substitutional titanium on an tantalum site in a-TaC, mean over sites
functional: PBEsol on r2SCAN geometries
remark: not checked against measurements; a learned potential made the glass; sites were chosen for an easy hop of the host's atom
E_bind to an adjacent Ta vacancy (> 0 for attraction): -0.09 eV
jump barrier into an adjacent tantalum vacancy: 0.96 eV
activation energy of the vacancy hop relative to that of Ta itself (difference in barriers minus vacancy binding): -0.44 eV

substitutional zirconium on an tantalum site in a-Ta36Si14N50, mean over sites
functional: DFT-r2SCAN
remark: not checked against measurements; a learned potential made the glass; only 1 site gave a value; sites were chosen for an easy hop of the host's atom
E_bind to an adjacent Ta vacancy (> 0 for attraction): 0.43 eV
jump barrier into an adjacent tantalum vacancy: 0.28 eV
activation energy of the vacancy hop relative to that of Ta itself (difference in barriers minus vacancy binding): -1.16 eV

substitutional zinc on an tantalum site in a-Ta2N, mean over sites
functional: DFT-r2SCAN
remark: not checked against measurements; a learned potential made the glass; only 1 site gave a value; sites were chosen for an easy hop of the host's atom
E_bind to an adjacent Ta vacancy (> 0 for attraction): 0.32 eV

substitutional tin on an tantalum site in a-Ta50Si20N30, mean over sites
functional: DFT-r2SCAN
remark: not checked against measurements; a learned potential made the glass; some hops differ from the host atom's; sites were chosen for an easy hop of the host's atom
E_bind to an adjacent Ta vacancy (> 0 for attraction): 0.73 eV

substitutional rhodium on an tantalum site in a-Ni50Ta50, mean over sites
functional: DFT-r2SCAN
remark: not checked against measurements; a learned potential made the glass; only 2 sites gave a value; sites were chosen for an easy hop of the host's atom
E_bind to an adjacent Ta vacancy (> 0 for attraction): -0.44 eV
jump barrier into an adjacent tantalum vacancy: 0.61 eV

Ti on Ta's site in amorphous Ta4N5, mean over sites
functional: DFT-r2SCAN
remark: not checked against measurements; a learned potential made the glass; some hops don't start from their lowest state; sites were chosen for an easy hop of the host's atom
E_bind to an adjacent Ta vacancy (> 0 for attraction): -0.19 eV
jump barrier into an adjacent tantalum vacancy: 0.75 eV
activation energy of the vacancy hop relative to that of Ta itself (difference in barriers minus vacancy binding): -0.20 eV

substitutional tungsten on an tantalum site in a-Ta2N, mean over sites
functional: RPBE on r2SCAN geometries
remark: not checked against measurements; a learned potential made the glass; sites were chosen for an easy hop of the host's atom
E_bind to an adjacent Ta vacancy (> 0 for attraction): -0.16 eV
jump barrier into an adjacent tantalum vacancy: 0.56 eV
activation energy of the vacancy hop relative to that of Ta itself (difference in barriers minus vacancy binding): 0.05 eV

Ag on Ta's site in amorphous Ta40W35Si25, mean over sites
functional: DFT-r2SCAN
remark: not checked against measurements; a learned potential made the glass; only 1 site gave a value; sites were chosen for an easy hop of the host's atom
E_bind to an adjacent Ta vacancy (> 0 for attraction): 0.27 eV
jump barrier into an adjacent tantalum vacancy: 0.34 eV
activation energy of the vacancy hop relative to that of Ta itself (difference in barriers minus vacancy binding): -0.40 eV